{"formula": "ZnCd₅Te₆", "sg": "Pm", "case": "neutral hydrogen interstitial defect, periodic cell with 24 atoms", "xc": "HSE06", "theoretical max. energy gap near E_F [eV]": 1.022, "theoretical highest occupied to lowest unoccupied eigenvalue gap [eV]": 0.000}
{"formula": "PbFrCO₃F", "sg": "P-6m2", "xc": "r²SCAN+rVV10", "hole effective mass m_h* harmonically averaged over directions [m₀]": 0.840}
{"formula": "Al₂CuTa", "sg": "P4/mmm", "case": "neutral copper-on-aluminum antisite, relative to the pure elements, supercell of 32 atoms", "xc": "HSE06", "remark": "doubtful: it includes the strain energy of another functional's geometry", "defect formation enthalpy ΔH_f [eV]": 0.7}
{"formula": "In₂Y₆C (111) surface", "sg": "Fm-3m", "case": "t_film = 5.6 Å", "xc": "PBEsol", "surface energy per unit area [J/m²]": 1.1}
{"formula": "Al₃InSc₄N₈", "sg": "R3m", "xc": "r2SCAN", "unit-cell edge length a [angstrom]": 3.080, "c lattice constant [angstrom]": 60.55}
{"formula": "Cu₂Ba₃Si₄", "sg": "C2/m", "xc": "PET-OMat-S (machine-learned potential)", "E_f [eV atom⁻¹]": -0.4}
{"formula": "NbTi₂Ge₆", "sg": "C222", "xc": "r2SCAN", "E_f [eV atom⁻¹]": -0.4}
{"formula": "Sc₄O₅ (001) surface", "sg": "I4/m", "case": "t_film = 4.3 Å", "xc": "r2SCAN", "average nearest-neighbor distance [angstrom]": 2.093, "film thickness measured between the outermost atomic centers [angstrom]": 2.705, "smallest interatomic separation [angstrom]": 2.075}